Calculated properties

Compound	Space group	System	Method	Remark	Result
cesium hexafluoroiridate(IV)	P-3m1	-	PBEsol+SOC	doubtful	largest atomic spin magnetic moment 0.208 μB; largest orbital moment magnitude on any atom 0.396 μB
Fe6Co	R-3m	at 3 GPa	rVV10	-	atomic volume 11 A^3/atom
Na3Te4V	I-43m	-	vdW-DF3-opt2	-	atomic volume 30 A^3/atom
CsSe2Ti	C2/c	-	PET-OMat-S (machine-learned potential)	without LO-TO splitting	highest optical phonon frequency at Γ 343 1/cm
AsS4Sc	I-4	-	r²SCAN	-	directionally averaged hole effective mass (harmonic mean) 1.756 m_e
Ag2HgSe3SiTe	Cm	under biaxial strain of +0.75% in the (010) plane	PET-OMat-S (machine-learned potential)	-	E(ε) − E(0) 0.701 meV per atom; mean in-plane stress σ∥ (positive = tensile) 0.527 GPa
CdHg2MgSe4	I-42m	-	HSE06	-	atomic volume 29 A^3/atom
CoGaNi2	P4/mmm	-	PBEsol+SOC	-	electronic DOS in a window of about ±0.2 eV centered on the Fermi energy 1.085 states/eV per atom; largest atomic spin magnetic moment 1.203 μB; largest orbital moment magnitude on any atom 0.084 μB